Simulation summary

AsGa, titanium at an interstitial site, charge +2, spin 1, about C3v symmetry, nucleus: Ga with 4 As at 2.38 to 2.56 Å and 1 Ti at 2.66 Å, 2.66 Å from the atom with the most spin, mean of 3 alike
functional: DD-PBE0 on HSE06 geometries
local spin population from Voronoi analysis: 0.029 electrons

cubic O₃Y₂ (Ia3̄), pair made of a substitutional fluorine impurity at the oxygen site and a substitutional nitrogen impurity at the oxygen site, charge -1, spin 1/2, about C1 symmetry, nucleus: O with 4 Y at 2.21 to 2.30 Å, 4.56 Å from the atom with the most spin
functional: r2SCAN on HSE06 geometries
remark: this charge is never the stable one
local spin population from Voronoi analysis: 0.067 electrons

ferroelectric orthorhombic HfO₂, pair made of a substitutional nitrogen impurity at the oxygen site and a substitutional zirconium impurity at the hafnium site, charge 0, spin 1/2, on the O site with 3 Hf at a mean 2.10 Å, about C1 symmetry, nucleus: Zr with 6 O at 2.04 to 2.24 Å and 1 N at 2.19 Å, part of the defect, 2.19 Å from the atom with the most spin
functional: DD-PBE0 on HSE06 geometries
remark: the electron may be partly the host's own
local spin population from Voronoi analysis: -0.006 electrons

monoclinic O₂Zr (P2₁/c), pair made of a substitutional lanthanum impurity at the zirconium site and a substitutional tantalum impurity at the zirconium site, charge +1, spin 1/2, about C1 symmetry, nucleus: Zr with 7 O at 2.01 to 2.38 Å, 2.22 Å from the atom with the most spin
functional: r2SCAN on HSE06 geometries
remark: a lower, rearranged state exists
local spin population from Voronoi analysis: -0.001 electrons

3C-CSi, pair made of a substitutional boron impurity at the carbon site and a carbon-site vacancy, 3C polytype, charge 0, spin 1/2, about Cs symmetry, nucleus: Si with 3 C at 1.87 to 1.92 Å, with the most spin
functional: r2SCAN on HSE06 geometries
local spin population from Voronoi analysis: 0.178 electrons

zinc blende GeSi, vanadium at an interstitial site, an ordered alloy, charge 0, spin 1/2, about C3v symmetry, nucleus: Si with 4 Ge at 2.40 Å, 8.21 Å from the atom with the most spin, mean of 6 alike
functional: DD-PBE0 on HSE06 geometries
remark: the ground state is unsure
local spin population from Voronoi analysis: -0.002 electrons

Ge, bismuth-vacancy complex, at the measured lattice, charge -2, spin 1/2, about Cs symmetry, nucleus: Ge with 4 Ge at 2.46 to 2.52 Å, 2.52 Å from the atom with the most spin, mean of 2 alike
functional: DD-PBE0 on HSE06 geometries
remark: probably depends on the cell's size; sensitive to the k-mesh
local spin population from Voronoi analysis: 0.048 electrons

GaP, pair made of a substitutional cadmium impurity at the gallium site and a phosphorus-site vacancy, charge +1, spin 1/2, about Cs symmetry, nucleus: Cd with 3 P at 2.49 Å, part of the defect, 3.96 Å from the atom with the most spin
functional: PBEsol on HSE06 geometries
remark: this charge is never the stable one
local spin population from Voronoi analysis: 0.123 electrons

MgO (Fm-3m), Ga on Mg's site next to Ti on Mg's site, charge -1, spin 1, about C2v symmetry, nucleus: Ti with 6 O at 2.16 to 2.28 Å, part of the defect and with the most spin
functional: r2SCAN on HSE06 geometries
local spin population from Voronoi analysis: 1.683 electrons

zircon-type HfO₄Si, substitutional titanium impurity at the hafnium site, charge -1, spin 1/2, about D2d symmetry, nucleus: Ti with 8 O at 2.12 to 2.27 Å, part of the defect and with the most spin
functional: PBEsol on HSE06 geometries
local spin population from Voronoi analysis: 0.894 electrons

HfO₄Zr (Pc), pair made of a substitutional silicon impurity at the hafnium site and a substitutional tungsten impurity at the hafnium site, polar orthorhombic phase, Hf and Zr in alternate (001) planes, charge -1, spin 3/2, about C1 symmetry, nucleus: Zr with 7 O at 2.06 to 2.30 Å, 3.34 Å from the atom with the most spin
functional: r2SCAN on HSE06 geometries
local spin population from Voronoi analysis: 0.018 electrons

diamond (C), pair made of magnesium at a substitutional site and silicon at a substitutional site, charge +1, spin 1/2, about Cs symmetry, nucleus: C with 4 C at 1.48 to 1.57 Å, 1.48 Å from the atom with the most spin, mean of 2 alike
functional: r2SCAN on HSE06 geometries
remark: probably depends on the cell's size
local spin population from Voronoi analysis: 0.010 electrons